DFT results

pristine Pt(100), recoil ejection of Pt from the surface, 1.23 nm² cell at 0 K, one run after an energy transfer of 7.418 eV knocks the outermost Pt outward along the normal, initially 8 Pt–Pt bonds to the surface
functional: r2SCAN molecular dynamics
normal kinetic energy of the Pt atom at 214.26 fs: 0.63 eV
normal kinetic energy of the Pt atom at 286.26 fs: 0.41 eV